Computed values

compound & case & functional & remark & energetically favoured charge state with EF at the top of the Si₀.₇₅Ge₀.₂₅ valence band [e] & charge state with the lowest formation energy for EF at the CBM of Si₀.₇₅Ge₀.₂₅ [e] \\
\hline
S on Si's site with added H near the interface of pseudomorphic Si0.75Ge0.25 on Si(001) & 3.4 Å into the Si from interface 1 & TASK & one site in one model; shallow levels aren't counted & 1 & 0.00 \\
single silicon vacancy near the boundary between SiO₂ and (001) Si₀.₇₅Ge₀.₂₅ epitaxially strained to Si & 7.8 Å into the Si0.75Ge0.25 from interface 1, at a site bonded to 1 Ge + 3 Si & HSE06 & one site in one model; shallow levels aren't counted & 0.00 & -2 \\